DFT results

Compound  System  Functional  Remark  log_10 r for barrier crossing from the gas phase (r in s⁻¹ per unoccupied site, p = 1 Torr, T = 100 °C)  log_10 r for barrier crossing from the gas phase (r in s⁻¹ per unoccupied site, p = 1 Torr, T = 200 °C)  log_10 r for barrier crossing from the gas phase (r in s⁻¹ per unoccupied site, p = 1 Torr, T = 300 °C)  log_10 r for barrier crossing from the gas phase (r in s⁻¹ per unoccupied site, p = 1 Torr, T = 400 °C)
α-cristobalite SiO2(101) with 4.9 single silanols per nm²  reaction O-Ta(NMe2)4* + H2 → O-TaH(NMe2)3* + HNMe2 (co-reactant's ligand exchange; following O-H* + Ta(NMe2)5 → O-Ta(NMe2)4* + HNMe2; the grafted Ta is bonded to one O of the surface), 1.63 nm² cell  transition-state theory on HSE06-D3(BJ)//r2SCAN+rVV10 with a ωB97M-V cluster correction  r2SCAN+rVV10 missed its lab check on barriers  -10.0  -7.1  -5.3  -3.9